Simulation summary

a (11-20)-oriented AlInPSb surface [No. 160] (8.6 Å film) was studied in PBE+D3(BJ) (remark: doubtful: it includes the strain energy of another functional's geometry), where its E_surf equals 0.7 J m⁻².